Calculated properties

With HSE06, we obtain for Cu2HgGeTeSe3 in Cm a calculated energy band gap of 0.48 eV.
Calculations on triclinic V4CoNiO12 in P1 with r2SCAN+U yield a formation energy from the elements of -2.12 eV atom⁻¹.
With AMSET without the carriers' screening of phonons (r2SCAN's bands fitted to HSE06's, with spin-orbit coupling), we obtain for trigonal In2Mg2Se5 in P-3m1 a Fröhlich scattering fraction for electrons in the impurity-free crystal at 600 K of 98 %, a thermoelectric power factor (PF) anisotropy ratio, best/worst axis, with electron doping optimised for the best axis (AMSET, T = 600 K) of 1.8, a maximum n-type power factor along the best axis at 600 K (AMSET) of 3.1 μW/(cm K²), an electrical conductivity at an electron concentration of 10¹⁹ cm⁻³ and 600 K (AMSET) of 100 S/cm and an AMSET-calculated mobility at 600 K for an electron concentration of 10¹⁹ cm⁻³ of 62 cm2/V·s.
With r²SCAN, we obtain for tetragonal InCu3Te4 in P-4m2 (remark: without scattering by electrons; metallic, and in good metals electrons carry most of the heat; the lattice part leaves out scattering by electrons, so may be too high) a BTE-calculated LTC along the a axis at 300 K using r2SCAN of 7.83 W/m-K, a κ_L along b at 300 K (r2SCAN, phonon BTE) of 7.83 W/m-K, a lattice contribution to the c-axis thermal conductivity at 300 K from Boltzmann transport theory at the r2SCAN level of 5.25 W/m-K, a direction-averaged phonon thermal conductivity of the isotopically pure crystal at 300 K from the Boltzmann transport equation with r2SCAN of 7.07 W/m-K and a lattice contribution to the thermal conductivity at 300 K, maximized over direction (Boltzmann equation, r2SCAN functional) of 7.83 W/m-K.